First-principles data

Crystal, Space group, Case, Method, Remark, WF [eV]
CaCoNiAs2, I-4m2, "(100) surface, 8.0 Å film", DFT-PBEsol, -, 4.3
tetragonal Al2CoRh, P4/mmm, "(1 1 0) face, 10.4 Å thick layer", optB88-vdW, doubtful, 4.8
cubic NiSiV, F-43m, "(1 1 0) face, 9.6 Å thick layer", DFT-PBEsol, -, 4.8
monoclinic AlTaTe4, P2/m, "2D form, 1 monolayer", DFT (LDA), -, 5.2
CoFe, P21/m, "(010) surface, 16.0 Å film", DFT-PBE, -, 4.8
orthorhombic O4RuW, Cmmm, "(1 0 0) face, 3.4 Å thick layer", DFT-PBE, -, 6.0
ordered InTe0.5Se0.5, -, "(110)-oriented film, around 9 Å thick, {100} surface in the parent cubic setting, substitutional La on the outermost In sites", hybrid DFT (HSE06), doubtful: this k-mesh is coarse for a metal, 3.8
tetragonal CuO2Sn, P4mm, "2D form, 1 monolayer", DFT (r2SCAN), doubtful, 5.2